DFT results

With RPBE on rescaled rev-vdW-DF2 geometries, we obtain for boron in-diffusion at W(110) (from the most stable adsorbed state of B to its most stable absorbed state at depth ≤ 2.15 Å, at 1.8 atoms/nm²) (remark: not checked against measurements; a lower route may have been missed) an overall activation barrier Ea (not ZPE-corrected) of 2.57 eV.
Calculations on the reaction O-Zr(C5H5)(NMe2)2* + H2 → O-ZrH(C5H5)(NMe2)* + HNMe2 (co-reactant's ligand exchange; following O-H* + ZrCp(NMe2)3 → O-Zr(C5H5)(NMe2)2* + HNMe2; the grafted Zr is bonded to one O of the surface) on α-cristobalite SiO2(101) surface with 4.9 single silanol groups/nm² (periodic cell with a 1.63 nm² cross section) with RPBE//r2SCAN+rVV10 (remark: r2SCAN+rVV10 missed its lab check on barriers; includes a rearrangement after desorption) yield an overall barrier height including desorption, max(Ej − Ei) over all states i and later states j of 1.36 eV.
With r2SCAN+rVV10, we obtain for the reaction O-H* + Sn(NMe2)4 → O-Sn(NMe2)3* + HNMe2 (first ligand exchange) on hydroxylated m-HfO2(-111) (2.3 terminal OH, 2.3 bridging OH and 2.3 H2O per nm²) (1.31 nm² slab cell) (remark: this method missed its lab check on barriers; a barrierless path may exist; the path ends above the lowest product, and the step's own rise may be far lower) an energetic span δE, max(Ej − Ei) with state j after state i, desorption included of 1.16 eV.
Calculations on the etch step *PdCl + *Cl → PdCl2(g) (the Pd is an adatom, and takes Cl from the terrace) on (111) surface of palladium carrying 1.0 Cl per nm² on the terrace (lateral cell area of 1.05 nm²) with RPBE//r2SCAN+rVV10 (remark: not checked against measurements; a higher saddle may lie on the way; its electronic state is in doubt; the open-shell product is less sure) yield a highest overall barrier between any state and a later state, with the desorption step counted of 2.45 eV.
Calculations on the etch step *AlF + *O + HF(g) + HF(g) → *AlF-F + *O-H + HF(g) (HF splitting its H-F bond over AlF and O, with a second HF as the proton's relay) on a-Al2O3 with F at an areal density of 7.2 × 10¹⁴ cm⁻² (one Al at the site, coordinated before reaction to one F (1.78 Å) and four O (1.80, 1.88, 1.88, 1.88 Å), cell area 1.11 nm²) with HSE06-D3(BJ)//r2SCAN+rVV10 (remark: not checked against measurements; a better way to the gas may need less; a higher saddle may lie on the way; a lower path may exist; one patch of a glass that a learned potential made; one site of one small amorphous model; the surface is metastable, as it has a lower form) yield a maximum energy increase from any state to any later state along the reaction path, counting desorption of 1.04 eV.
With r2SCAN+rVV10 on rescaled rev-vdW-DF2 geometries, we obtain for hydrogen in-diffusion at Ru(10-10) (θ_H = 14.4 nm⁻² (10 atoms/cell), least-bound atom, IS: lowest subsurface minimum at depth ≤ 2.15 Å, FS: lowest minimum at depth 2.15–4.3 Å, rest of the adlayer still adsorbed) (remark: not checked against measurements) an overall activation barrier Ea (not ZPE-corrected) of 0.72 eV.
Calculations on out-diffusion of nitrogen at the stepped (211) surface of iridium (least strongly bound atom of the N adlayer (9.6 nm⁻², 7 per cell), from its lowest-energy site within 2.15 Å below the surface to its lowest-energy adsorption site, other adatoms remaining on the surface) with r2SCAN+rVV10 on rescaled rev-vdW-DF2 geometries (remark: not checked against measurements) yield an overall activation barrier Ea (not ZPE-corrected) of 0.51 eV.
Calculations on the etch step (*Ge)2(*SiH)Ge• + Br2(g) → (*Ge)2(*SiH)GeBr + Br(g) (the dangling bond taking Br from Br2) on H-terminated Si0.5Ge0.5(100)-(2×1) with one H per dimer atom (periodic slab with a lateral area of 1.22 nm²) with RPBE//r2SCAN+rVV10 (remark: r2SCAN+rVV10 missed its lab check on barriers; a higher saddle may lie on the way; no saddle was found; one random arrangement of the alloy; other bonds change too; semilocal DFT tends to lower or remove radicals' barriers; the by-product is still bonded) yield a maximum energy increase from any state to any later state along the reaction path, counting desorption of 0.58 eV.